1. monoclinic W3S5Se in Cm, two-dimensional crystal, number of layers: 1: HSE06 computed Eg^dir 2.512 eV
2. orthorhombic Cs3BrI2 in Cmmm, neutral vacancy on the Br sublattice, 24-atom supercell: PBE+D3(BJ) (remark: doubtful) total spin magnetic moment of the cell 0.111 μ_B, largest local spin magnetic moment μ_spin 0.034 μ_B
3. ScSb3Se2Te4, neutral Te-on-Se antisite (3-fold site) in a sheet, 20-atom cell: PBEsol computed width of the largest electronic gap close to EF 0.771 eV, computed E_gap (HOMO-LUMO) 0.771 eV
4. H12CrN4Cl2I in C2/m: r2SCAN+rVV10 largest local spin magnetic moment μ_spin 2.930 μ_B
5. PdHfSi, (001)-oriented slab, film thickness ~11 Å: WC computed VBM–CBM gap 0.00 eV
6. orthorhombic SnTiBa2O6 in Pmm2, substitutional F impurity at the O site (site 5 of 5), 1 out of 24: r2SCAN+D3(BJ) computed width of the largest electronic gap close to EF 2.088 eV, computed E_gap (HOMO-LUMO) 0.000 eV
7. YZrCl2, neutral Zr vacancy in a sheet, 36-atom cell: PBE workfunction 4.72 eV
8. tetragonal BiInCuZr in P4/nmm: PBE lattice parameter along the a axis 4.168 Å, lattice parameter c 9.830 Å, theoretical density 9.308 g/cm3, ⟨dNN⟩ 2.884 Å, minimum interatomic distance 2.785 Å
9. tetragonal indium(II) telluride in I4/mcm, substitutional Cd impurity at the In site (10-fold site), 1 out of 16: PBEsol lattice parameter along the a axis 8.259 Å, lattice parameter c 7.079 Å, doped-site bond distance d_avg, averaged over the 10 nearest neighbours 3.451 Å, per-atom volume change ΔV/V0 -1.180 %
10. L11 CuNi, (11-20) facet, 7.4 Å thick film: PBEsol (remark: doubtful) spin polarization near EF -50.33 %, largest local spin magnetic moment μ_spin 0.467 μ_B
11. anti-Ruddlesden-Popper Sr4Sb2O in I4/mmm: PBE me* 0.21 m₀
12. TaNbN2 in P-6: PET-OMAD-S (machine-learned potential) elastic tensor component C44 189.0 GPa, Poisson's ratio (Hill) 0.253
13. trigonal Cd2BaSb2 in P-3m1: PBE heat of formation -0.55 eV per atom
14. rhombohedral GeSiCSn in R3m: PBE density of states N(E) averaged over approximately EF ± 0.2 eV 0.048 states/eV per atom
15. stranskiite (Zn2CuAs2O8), (001) facet, 12.6 Å thick film: PBEsol EA 6.42 eV
16. monoclinic AlGaInP3 in Cm, neutral Al antisite on the P site (next to 2 Al, 1 Ga and 1 In), 36-atom supercell: PBE (remark: doubtful: the moment doesn't fit the electron count, so bands are partly filled on this k-mesh) total spin magnetic moment of the cell 1.793 μ_B, largest local spin magnetic moment μ_spin 0.137 μ_B